Compound & System & Method & Remark & Result \\
\hline
Me2NSiH3 on a clean Mo(110) surface & molecular adsorption, coverage 0.89 nm⁻² & r²SCAN+rVV10 & at best metastable, as a reacted form is lower in r2SCAN+rVV10 & Bader net charge on the adsorbed molecule or its fragments -0.66 e; ΔΦ_ads -0.64 eV \\
SiMe3(NHSiMe3) adsorbed on bare RuO2(110) & coverage 0.85 per nm², intact & r²SCAN+rVV10 & the slab's magnetism is unchecked; the slab's magnetism is probably much exaggerated & Bader net charge on the adsorbed molecule or its fragments 0.32 e; ΔΦ_ads -1.21 eV; adsorbate magnetic moment, Hirshfeld spin analysis, magnitude 0.00 Bohr magnetons \\
acetylacetone (enol) adsorbed on amorphous Si3N4 with 4.3 NH2 and 4.3 NH per nm² & molecular adsorption, coverage 0.86 nm⁻² & r²SCAN+rVV10 & one small patch, and a learned potential made the glass; the surface is metastable, as it has a lower form & Bader net charge on the adsorbed molecule or its fragments -0.03 e; adsorption-induced vacuum level shift -0.23 eV \\
O2 adsorbed on Ru(0001) precovered with 1.3 chd per nm² & 1.59 nm² cell, chd: 1,3-cyclohexadiene & rev-vdW-DF2 & an adsorbed state may be short-lived; the search may have missed a lower arrangement of the layer & net adsorbate charge (Bader partitioning of the electron density) -0.88 e; work-function difference between the surface with and without the adsorbate 0.17 eV; top harmonic vibrational frequency of the adsorbed species 628 cm⁻¹ \\
AlMe2Cl adsorbed on α-cristobalite SiO2(101) with 4.9 OCH3 per nm² & coverage 0.61 per nm², intact & r²SCAN+rVV10 & distant slab atoms move, so it may depend on the cell's size; at best metastable, as a reacted form is lower in r2SCAN+rVV10 & Bader net charge on the adsorbed molecule or its fragments 0.03 e; adsorption-induced vacuum level shift 0.84 eV \\
SiSiSi_ads on iridium (211) & - & rev-vdW-DF2 & an adsorbate's atoms are at most weakly bonded to each other & net adsorbate charge (Bader partitioning of the electron density) 2.25 e; work function change upon adsorption at one adsorbate per 1.09 nm² -0.12 eV; top harmonic vibrational frequency of the adsorbed species 297 cm⁻¹ \\
CCl₄ on the hydroxylated (0001) face of alpha-phase Al₂O₃ bearing 15.3 bridging OH nm⁻² & molecular adsorption, coverage 0.73 nm⁻² & r²SCAN+rVV10 & - & Bader net charge on the adsorbed molecule or its fragments 0.00 e; adsorption-induced vacuum level shift 0.06 eV \\
AlMe2Cl adsorbed on chlorinated monoclinic HfO2(-111), with 2.3 terminal Cl and 6.9 bridging Cl per nm² & coverage 0.76 per nm², intact & r²SCAN+rVV10 & - & Bader net charge on the adsorbed molecule or its fragments 0.02 e; adsorption-induced vacuum level shift 0.41 eV \\
cyclo[CH(Si)CHCHCHCH] adsorbed on Si-terminated NbSi2(10-12) & - & rev-vdW-DF2 & - & net adsorbate charge (Bader partitioning of the electron density) -1.05 e; work function change upon adsorption at one adsorbate per 1.53 nm² -0.48 eV; top harmonic vibrational frequency of the adsorbed species 3104 cm⁻¹ \\
PH₃ on the AlN(0001) surface with 3/4 ML NH₂ and 1/4 ML NH₃ on the top Al atoms & molecular adsorption, coverage 1.00 nm⁻² & r²SCAN+rVV10 & the slab has an unscreened polarization field & Bader net charge on the adsorbed molecule or its fragments 0.00 e; adsorption-induced vacuum level shift -0.01 eV \\
SiCl₃ on (131)-oriented C54 TiSi₂ with a mixed Si/Ti terminating layer (crystal axes chosen so that a < b < c) & - & rev-vdW-DF2 & some starts fell apart, so it may be short-lived & net adsorbate charge (Bader partitioning of the electron density) -0.81 e; work function change upon adsorption at one adsorbate per 1.11 nm² 0.51 eV; top harmonic vibrational frequency of the adsorbed species 496 cm⁻¹ \\
atomic C adsorbed on Rh(111) precovered with 13.9 O per nm² & 1.01 nm² cell & rev-vdW-DF2 & an adsorbed atom has sunk below the surface & net adsorbate charge (Bader partitioning of the electron density) -0.61 e; work-function difference between the surface with and without the adsorbate -0.06 eV; top harmonic vibrational frequency of the adsorbed species 620 cm⁻¹ \\
InMe3 adsorbed on diamond(100)-(2×1), with one H on each dimer atom & molecular adsorption, coverage 0.99 nm⁻² & r²SCAN+rVV10 & - & Bader net charge on the adsorbed molecule or its fragments -0.01 e; adsorption-induced vacuum level shift 0.09 eV \\
surface-bound SiF₂CH₃ on IrSi (011) in the b < a < c axis setting, Si-terminated & - & rev-vdW-DF2 & some starts fell apart, so it may be short-lived & net adsorbate charge (Bader partitioning of the electron density) 0.17 e; work function change upon adsorption at one adsorbate per 1.57 nm² -0.13 eV; top harmonic vibrational frequency of the adsorbed species 3032 cm⁻¹ \\
Al(iPr-amd) adsorbed on Co(0001) & iPr-amd: N,N'-diisopropylacetamidinate & rev-vdW-DF2 & - & net adsorbate charge (Bader partitioning of the electron density) 0.99 e; work function change upon adsorption at one adsorbate per 1.33 nm² -1.37 eV; top harmonic vibrational frequency of the adsorbed species 3087 cm⁻¹ \\
Ti(OiPr)4 adsorbed on bare NiSi(010), in the setting Pnma, whose b is the shortest axis & molecular adsorption, coverage 0.44 nm⁻² & r²SCAN+rVV10 & partly dissociated, with a bond stretched by over 18%; the thin slab distorts; the surface is metastable, as it has a lower form & Bader net charge on the adsorbed molecule or its fragments -0.72 e; ΔΦ_ads -1.24 eV \\
SiH(NMe2)3 adsorbed on Si(100)-(2×1), with one NH2 and one H on each dimer, and every NH2 on the same side of the row & molecular adsorption, coverage 0.85 nm⁻² & r²SCAN+rVV10 & - & Bader net charge on the adsorbed molecule or its fragments -0.02 e; adsorption-induced vacuum level shift 0.04 eV \\
Mo(C₆H₆)₂ on clean Cu(111) & molecular adsorption, coverage 1.14 nm⁻² & r²SCAN+rVV10 & - & Bader net charge on the adsorbed molecule or its fragments 0.16 e; ΔΦ_ads -1.60 eV \\
Ti(N(CH3)2)2Cp(NH) adsorbed on N/Ti-terminated TiN(100) & - & rev-vdW-DF2 & some starts fell apart, so it may be short-lived & net adsorbate charge (Bader partitioning of the electron density) -0.97 e; work function change upon adsorption at one adsorbate per 1.34 nm² 0.37 eV; top harmonic vibrational frequency of the adsorbed species 3393 cm⁻¹ \\
MgCp2 adsorbed on Ge(100)-(2×1), with one Cl on each dimer atom & molecular adsorption, coverage 0.78 nm⁻² & r²SCAN+rVV10 & at best metastable, as a reacted form is lower in r2SCAN+rVV10 & Bader net charge on the adsorbed molecule or its fragments 0.04 e; adsorption-induced vacuum level shift -0.16 eV \\
AlH3(N(CH3)3) adsorbed on Al/Ni-terminated NiAl(110) precovered with 1.2 acac per nm² & 1.64 nm² cell, acac: acetylacetonate & rev-vdW-DF2 & - & net adsorbate charge (Bader partitioning of the electron density) 0.37 e; work-function difference between the surface with and without the adsorbate -0.55 eV; top harmonic vibrational frequency of the adsorbed species 3043 cm⁻¹ \\
CCN adsorbate on the silicon-terminated (112) face of tetragonal-phase MoSi₂ & - & rev-vdW-DF2 & - & net adsorbate charge (Bader partitioning of the electron density) -2.28 e; work function change upon adsorption at one adsorbate per 1.24 nm² 0.23 eV; top harmonic vibrational frequency of the adsorbed species 1703 cm⁻¹ \\
HNMe2 adsorbed on amorphous InGaZnO4 with 6.9 OH per nm² & molecular adsorption, coverage 0.86 nm⁻² & r²SCAN+rVV10 & one small patch, and a learned potential made the glass; the surface is metastable, as it has a lower form & Bader net charge on the adsorbed molecule or its fragments 0.10 e; adsorption-induced vacuum level shift -0.57 eV \\
Mo(NH₃)Br₄(ads) on β-Mo₂N(001) (Mo/N-term.) & - & rev-vdW-DF2 & - & net adsorbate charge (Bader partitioning of the electron density) -1.02 e; work function change upon adsorption at one adsorbate per 1.08 nm² -0.78 eV; top harmonic vibrational frequency of the adsorbed species 3453 cm⁻¹ \\
HCl on oxygen-covered, Al-terminated θ-CuAl₂(001) (O coverage 13.7 nm⁻²) & simulation cell of 1.46 nm² in the surface plane & rev-vdW-DF2 & the surface itself rearranges; the layer rearranges into a lower form than its reference; an adsorbed state may be short-lived; the layer has a lower arrangement that the search missed; may include a further rebuilding of the surface & net adsorbate charge (Bader partitioning of the electron density) 0.00 e; work-function difference between the surface with and without the adsorbate -0.14 eV; top harmonic vibrational frequency of the adsorbed species 2704 cm⁻¹ \\
SiMe3(NHSiMe3) adsorbed on a free monolayer of MoS2 & molecular adsorption, coverage 0.72 nm⁻² & r²SCAN+rVV10 & - & Bader net charge on the adsorbed molecule or its fragments 0.00 e; adsorption-induced vacuum level shift 0.02 eV \\
N₂H₄ on Si₀.₅Ge₀.₅(100) whose Si–Ge dimers carry OH on Si and H on Ge, alternating sides along the row & molecular adsorption, coverage 0.82 nm⁻² & r²SCAN+rVV10 & one random arrangement of the alloy & Bader net charge on the adsorbed molecule or its fragments 0.06 e; adsorption-induced vacuum level shift 0.23 eV \\